{"compound": "baddeleyite (zirconia)", "system": "silicon–silicon defect pair (Si_Zr–Si_Zr), in its lowest form at each charge", "method": "r²SCAN", "remark": "not checked against measurements", "lowest eigenvalue of the elastic dipole tensor in charge state 0 (positive for lattice expansion) [eV]": -25.1, "intermediate eigenvalue of the elastic dipole tensor in charge state 0 (positive for lattice expansion) [eV]": -10.9, "maximum eigenvalue of the elastic dipole tensor Pij for q = 0 (positive = expansive) [eV]": 3.4}
{"compound": "trinickel silicide", "space_group": "No. 221", "system": "yttrium at the nickel position (Y_Ni), rich limits set by the pure elements or spontaneous vacancies, ignoring other compounds", "method": "r²SCAN", "remark": "not checked against measurements", "solution energy of Y under Ni-rich conditions, relative to bulk Y [eV]": 2.50, "solution energy of Y under Si-rich conditions, relative to bulk Y [eV]": 1.92}
{"compound": "hydroxylated α-cristobalite SiO2(101) (single silanols, 4.9 OH/nm²)", "system": "band of the O-H stretch of OH bonded to Si (one mode per cell) at the reacting site before the step B-O-H* + HfCl4 → B-O-HfCl3* + HCl (earlier: BCl3 binds at O-H and loses Cl as HCl, then H2O replaces the grafted group's Cl with OH, releasing HCl (twice)), 1.6 nm² cell", "method": "rev-vdW-DF2", "remark": "not checked against measurements", "IR intensity per cell with the field normal to the surface [km/mol]": 17}
{"compound": "zb-AlN:Li,P with Li on 12.5% and P on 12.5% of cation sites", "system": "stress-free, one quasi-random Al36Li6P6N48 cell", "method": "r2SCAN+rVV10", "volume per cation [Å^3]": 20.42}
{"compound": "gas-phase ligand exchange Ti(N(CH3)2)2Cl2 + Al(CH3)3 → Ti(N(CH3)2)2(CH3)Cl + Al(CH3)2Cl", "method": "ωB97M-V//ωB97X-D3(BJ)", "Eckart transmission coefficient for the highest-energy transition state at 100 °C": 1, "Eckart transmission coefficient for the highest-energy transition state at 200 °C": 1, "Eckart transmission coefficient for the highest-energy transition state at 300 °C": 1, "Eckart transmission coefficient for the highest-energy transition state at 400 °C": 1}
{"compound": "an O vacancy in amorphous In-Hf-Zn oxide (In:Hf:Zn = 3:1:2)", "system": "23 sampled sites that can trap electrons, Fermi level at the conduction band minimum", "method": "DD-PBE0", "remark": "a learned potential made the glass; not checked against measurements", "fraction of sites with stable charge state 0 [%]": 61, "fraction of sites with stable charge state +2 [%]": 39}
{"compound": "silicon carbide", "space_group": "No. 186", "system": "substitutional Cl on the C site at the Si core of the basal 90° Shockley partial dislocation, 4H polytype, Burgers vector 1/3⟨1-100⟩, line along ⟨11-20⟩, glide plane (0001), core structure: glide set, with the single-period reconstruction, one defect per 12.3 Å of line", "method": "HSE06 on r2SCAN geometries", "remark": "the same calculation in r2SCAN missed its lab check in Si; an electronic state is unsure", "binding energy to the dislocation (positive = attractive) at a Fermi level 0.76 eV above the VBM [eV]": 1.40, "binding energy to the dislocation (positive = attractive) at a Fermi level 2.61 eV above the VBM [eV]": 2.55}
{"compound": "pre-reactive complex for the protonolysis reaction Zr(NH2)3Cl + NH3 → Zr(NH2)4 + HCl in the gas phase", "system": "singlet", "method": "ωB97X-D3(BJ)", "H–Cl separation for the bond created by the reaction [Å]": 3.09, "H-Cl Mayer bond order (bond formed by the reaction)": 0.00}
{"compound": "rutile SnO2", "space_group": "P42/mnm", "system": "In on Sn's site, charge 0, spin 1/2, about Cs symmetry, nucleus: Sn with 6 O at 2.04 to 2.08 Å, 4.89 Å from the atom with the most spin, mean of 2 alike", "method": "r2SCAN on HSE06 geometries", "local spin population from Voronoi analysis [electrons]": -0.001}
{"compound": "reaction Rh(C2H4)2(acac)* → Rh(C2H4)2* + acac* on Rh(211) precovered with 7.9 NH per nm²", "system": "1.78 nm² cell, acac: acetylacetonate", "method": "harmonic transition-state theory on r2SCAN+rVV10//rev-vdW-DF2", "remark": "the same calculation in rev-vdW-DF2 missed its lab check on clean surfaces' barriers; the slab's lower magnetic state isn't used; may be too fast, as any rise to the separated fragments isn't counted", "decadic logarithm of the forward rate coefficient in s⁻¹ at 200 °C": -7.1, "decadic logarithm of the forward rate coefficient in s⁻¹ at 300 °C": -3.6, "decadic logarithm of the forward rate coefficient in s⁻¹ at 400 °C": -1.1, "log10 of the unblocked reaction probability per gas-surface encounter at 300 °C (no blocking by the layer)": -8.6}
{"compound": "bare Si(001)-(2×1) surface, biaxial strain +1.5%", "system": "neutral Pb atom on Si's site, 2.44 nm² cell", "method": "HSE06-D3(BJ)//r2SCAN+rVV10", "remark": "r2SCAN+rVV10 missed its lab check; includes a rearrangement of the surface", "segregation energy to the 3rd atomic layer from the 9th, under a dimer row (negative = energetically favored) [eV]": -0.01}
{"compound": "6-atom Ag cluster on the bare RuO2(110) surface", "system": "lowest heaped or upright form", "method": "GGA-PBEsol", "remark": "the slab's magnetism may be an artefact", "shortest Ag-Ag internuclear distance in the cluster [Å]": 2.67, "minimum distance to surface O atoms [Å]": 2.10, "net atomic charge summed over the cluster, Bader method [e]": 1.20, "net Hirshfeld spin moment of the cluster [μ_B]": 0.0, "E_adh, frozen free-cluster reference (positive = bound) [eV]": 5.49}